DFT results

compound; space group; theory; result
C10H8AgN3O2; P2/c; r²SCAN+rVV10 shifted to the HSE06 gap; "computed onset above band gap 1.08 eV; onset of direct absorption at 10 per μm 4.74 eV; direct absorption at 589 nm 0.00 per μm; efficiency of an ideal solar cell 0.5 μm thick by direct absorption 5.4 %"
Ba2 Mn1 Nb1 O6; C2/c; r²SCAN+U shifted to the HSE06 gap; "computed onset above band gap 0.14 eV; onset of direct absorption at 10 per μm 3.14 eV; direct absorption at 589 nm 0.00 per μm; efficiency of an ideal solar cell 0.5 μm thick by direct absorption 7.1 %"
Ba1 Sr4 Te5; I4/mmm; r²SCAN+rVV10 shifted to the HSE06 gap; "computed onset above band gap 0.60 eV; onset of direct absorption at 10 per μm 3.23 eV; direct absorption at 589 nm 0.00 per μm; efficiency of an ideal solar cell 0.5 μm thick by direct absorption 6.8 %"
As2 Be1 K2 Mg1; Ibam; r²SCAN shifted to the HSE06 gap; "computed onset above band gap 0.10 eV; onset of direct absorption at 10 per μm 2.95 eV; direct absorption at 589 nm 1.0 per μm; efficiency of an ideal solar cell 0.5 μm thick by direct absorption 18.9 %"
Fe2 I8 K1; C2/m; r²SCAN+U+rVV10 shifted to the HSE06 gap; "computed onset above band gap 0.04 eV; onset of direct absorption at 10 per μm 1.63 eV; efficiency of an ideal solar cell 0.5 μm thick by direct absorption 31.1 %"
Br8 In3 Sn1 Tl3; R-3m; r²SCAN+rVV10 shifted to the HSE06 gap; "computed onset above band gap 0.18 eV; onset of direct absorption at 10 per μm 3.29 eV; direct absorption at 589 nm 0.00 per μm; efficiency of an ideal solar cell 0.5 μm thick by direct absorption 14.6 %"
Br6 Cr1 Ga1 In2; R-3; r²SCAN+U+rVV10 shifted to the HSE06 gap; "computed onset above band gap 0.05 eV; onset of direct absorption at 10 per μm 1.78 eV; direct absorption at 589 nm 29 per μm; efficiency of an ideal solar cell 0.5 μm thick by direct absorption 29.3 %"
Cs2 Pu2 S6 Zr1; C2/m; r²SCAN+rVV10 shifted to the HSE06 gap; "computed onset above band gap 0.19 eV; onset of direct absorption at 10 per μm 2.86 eV; direct absorption at 589 nm 0.00 per μm; efficiency of an ideal solar cell 0.5 μm thick by direct absorption 14.3 %"
Sr3NbV2O9; P2; r²SCAN+U shifted to the HSE06 gap; "computed onset above band gap 0.04 eV; onset of direct absorption at 10 per μm 1.80 eV; direct absorption at 589 nm 43 per μm; efficiency of an ideal solar cell 0.5 μm thick by direct absorption 27.2 %"
KAuZrTe3; P21/m; r²SCAN+rVV10 shifted to the HSE06 gap; "computed onset above band gap 0.46 eV; onset of direct absorption at 10 per μm 1.55 eV; direct absorption at 589 nm 13 per μm; efficiency of an ideal solar cell 0.5 μm thick by direct absorption 8.1 %"
Fe8O9; P-1; r²SCAN+U shifted to the HSE06 gap; "computed onset above band gap 0.10 eV; onset of direct absorption at 10 per μm 2.10 eV; direct absorption at 589 nm 11 per μm; efficiency of an ideal solar cell 0.5 μm thick by direct absorption 21.3 %"
Al1 Bi1 Mn1 O5; Pbam; r²SCAN+U shifted to the HSE06 gap; "computed onset above band gap 0.46 eV; onset of direct absorption at 10 per μm 3.64 eV; direct absorption at 589 nm 0.00 per μm; efficiency of an ideal solar cell 0.5 μm thick by direct absorption 9.6 %"
Ga2 Hg1 I8 Rb1; P-3; r²SCAN+rVV10 shifted to the HSE06 gap; "computed onset above band gap 0.19 eV; onset of direct absorption at 10 per μm 0.73 eV; direct absorption at 589 nm 2.8 per μm"
Ag2 Cl2 Hg1 S1; Cmc2_1; r²SCAN+rVV10 shifted to the HSE06 gap; "computed onset above band gap 0.52 eV; onset of direct absorption at 10 per μm 3.86 eV; direct absorption at 589 nm 0.00 per μm; efficiency of an ideal solar cell 0.5 μm thick by direct absorption 3.5 %"
Pt3V2S8; Pbam; r²SCAN shifted to the HSE06 gap; "computed onset above band gap 0.23 eV; onset of direct absorption at 10 per μm 1.07 eV; direct absorption at 589 nm 26 per μm; efficiency of an ideal solar cell 0.5 μm thick by direct absorption 22.1 %"
Br2 S2 Ta1; P-1; r²SCAN+rVV10 shifted to the HSE06 gap; "computed onset above band gap 0.22 eV; onset of direct absorption at 10 per μm 4.00 eV; direct absorption at 589 nm 0.00 per μm; efficiency of an ideal solar cell 0.5 μm thick by direct absorption 8.9 %"
H10 Mn3 N4 O2 S8 Sb4; P-1; r²SCAN+rVV10 shifted to the HSE06 gap; "computed onset above band gap 0.41 eV; onset of direct absorption at 10 per μm 3.24 eV; direct absorption at 589 nm 0.00 per μm; efficiency of an ideal solar cell 0.5 μm thick by direct absorption 12.7 %"
C7H14N4OS; P-1; r²SCAN+rVV10 shifted to the HSE06 gap; "computed onset above band gap 0.04 eV; onset of direct absorption at 10 per μm 3.72 eV; direct absorption at 589 nm 0.00 per μm; efficiency of an ideal solar cell 0.5 μm thick by direct absorption 0.6 %"
anti-K2NiF4-type Ca4Sb2O; -; r²SCAN+rVV10 shifted to the HSE06 gap; "computed onset above band gap 0.30 eV; onset of direct absorption at 10 per μm 2.41 eV; direct absorption at 589 nm 4.9 per μm; efficiency of an ideal solar cell 0.5 μm thick by direct absorption 20.8 %"
As2 Na4 Zn1; R-3m; r²SCAN+rVV10 shifted to the HSE06 gap; "computed onset above band gap 0.65 eV; onset of direct absorption at 10 per μm 2.65 eV; direct absorption at 589 nm 2.9 per μm; efficiency of an ideal solar cell 0.5 μm thick by direct absorption 16.9 %"
RbHgAuS2; P2/c; r²SCAN+rVV10 shifted to the HSE06 gap; "computed onset above band gap 0.52 eV; onset of direct absorption at 10 per μm 3.12 eV; direct absorption at 589 nm 0.00 per μm; efficiency of an ideal solar cell 0.5 μm thick by direct absorption 4.0 %"
In1 Se3 Y1; P2_1/m; r²SCAN+rVV10 shifted to the HSE06 gap; "computed onset above band gap 0.29 eV; onset of direct absorption at 10 per μm 3.20 eV; direct absorption at 589 nm 0.026 per μm; efficiency of an ideal solar cell 0.5 μm thick by direct absorption 14.2 %"
Cl4 Mn1; P2/c; r²SCAN+U+rVV10 shifted to the HSE06 gap; "computed onset above band gap 0.16 eV; onset of direct absorption at 10 per μm 1.92 eV; direct absorption at 589 nm 15 per μm; efficiency of an ideal solar cell 0.5 μm thick by direct absorption 24.7 %"
Cl6 K2 Rb1 Ti1; P1; r²SCAN+U+rVV10 shifted to the HSE06 gap; "computed onset above band gap 1.88 eV; onset of direct absorption at 10 per μm 4.90 eV; direct absorption at 589 nm 0.00 per μm; efficiency of an ideal solar cell 0.5 μm thick by direct absorption 1.0 %"
In1 S5 Sr2 Ti1; Cmc2_1; r²SCAN shifted to the HSE06 gap; "computed onset above band gap 0.12 eV; onset of direct absorption at 10 per μm 4.21 eV; direct absorption at 589 nm 0.00 per μm; efficiency of an ideal solar cell 0.5 μm thick by direct absorption 9.0 %"
Al1 Au1 La2 Te5; Cmc2_1; r²SCAN+rVV10 shifted to the HSE06 gap; "computed onset above band gap 0.34 eV; onset of direct absorption at 10 per μm 1.94 eV; direct absorption at 589 nm 15 per μm; efficiency of an ideal solar cell 0.5 μm thick by direct absorption 23.3 %"
Bi2 Ca1 Mg1 Sr1; Cmc2_1; r²SCAN shifted to the HSE06 gap + SOC; "computed onset above band gap 0.50 eV; onset of direct absorption at 10 per μm 1.71 eV; direct absorption at 589 nm 23 per μm; efficiency of an ideal solar cell 0.5 μm thick by direct absorption 1.4 %"
Ge1 Pb4 S5; I4; r²SCAN+rVV10 shifted to the HSE06 gap; "computed onset above band gap 0.06 eV; onset of direct absorption at 10 per μm 1.94 eV; direct absorption at 589 nm 18 per μm; efficiency of an ideal solar cell 0.5 μm thick by direct absorption 29.1 %"
La2NiGaO6; C2/m; r²SCAN+U shifted to the HSE06 gap; "computed onset above band gap 0.59 eV; onset of direct absorption at 10 per μm 2.21 eV; direct absorption at 589 nm 0.00 per μm; efficiency of an ideal solar cell 0.5 μm thick by direct absorption 13.2 %"
Ba2 O2 Sb2 Se3; C2/m; r²SCAN+rVV10 shifted to the HSE06 gap; "computed onset above band gap 0.05 eV; onset of direct absorption at 10 per μm 2.14 eV; direct absorption at 589 nm 6.3 per μm; efficiency of an ideal solar cell 0.5 μm thick by direct absorption 30.1 %"
Br6 Rh1 Sb1; C2; r²SCAN+rVV10 shifted to the HSE06 gap; "computed onset above band gap 0.25 eV; onset of direct absorption at 10 per μm 3.06 eV; direct absorption at 589 nm 1.5 per μm; efficiency of an ideal solar cell 0.5 μm thick by direct absorption 15.6 %"
MgCr2SnSe6; R3; r²SCAN shifted to the HSE06 gap; "computed onset above band gap 0.37 eV; onset of direct absorption at 10 per μm 1.51 eV; direct absorption at 589 nm 18 per μm; efficiency of an ideal solar cell 0.5 μm thick by direct absorption 20.8 %"